Computed values

| formula | symmetry | functional | ionization potential of the 2D sheet [eV] | single-layer electron affinity [eV] | vertical distance between the top and bottom atoms of a layer [Å] | basal spacing of the crystal [Å] | shortest interlayer contact distance d_min [Å] |
|---|---|---|---|---|---|---|---|
| RbLiPbSe2 | C2/m | r2SCAN+rVV10 | 4.55 | 2.35 | 6.04 | 7.62 | 3.46 |